First-principles data

Crystal	Symmetry	Case	Functional	Result
Heusler Rh2CuSn	Fm-3m	(110) surface	PET-MAD, on a structure that it relaxed and DFT didn't	oxygen adatom adsorption energy E_ad predicted by an ML potential on its own relaxed structure 0.75 eV; E_ads(OH) from MLIP relaxation 0.05 eV; MLP-predicted E_ad of O minus that of OH on the MLP-relaxed structure 0.69 eV
IrSb	P63/mmc, No. 194	(10-10) surface	PET-MAD, on a structure that it relaxed and DFT didn't	oxygen adatom adsorption energy E_ad predicted by an ML potential on its own relaxed structure 1.52 eV; E_ads(OH) from MLIP relaxation 0.38 eV; MLP-predicted E_ad of O minus that of OH on the MLP-relaxed structure 1.14 eV
Rh2CdTe	P4/nmm	(001) surface	PET-MAD, on a structure that it relaxed and DFT didn't	oxygen adatom adsorption energy E_ad predicted by an ML potential on its own relaxed structure 2.50 eV; E_ads(OH) from MLIP relaxation 1.40 eV; MLP-predicted E_ad of O minus that of OH on the MLP-relaxed structure 1.10 eV
beta-diarsenic tritelluride	-	(0001) surface	learned potential, on a structure that it relaxed and DFT didn't	oxygen adatom adsorption energy E_ad predicted by an ML potential on its own relaxed structure 1.95 eV; E_ads(OOH) from MLIP relaxation 5.10 eV; MLP-predicted E_ad of O minus that of OOH on the MLP-relaxed structure -3.15 eV
As3Ni4Te2	R3m, No. 160	(0001) surface	learned potential, on a structure that it relaxed and DFT didn't	oxygen adatom adsorption energy E_ad predicted by an ML potential on its own relaxed structure 2.46 eV; E_ads(OOH) from MLIP relaxation 4.93 eV; MLP-predicted E_ad of O minus that of OOH on the MLP-relaxed structure -2.47 eV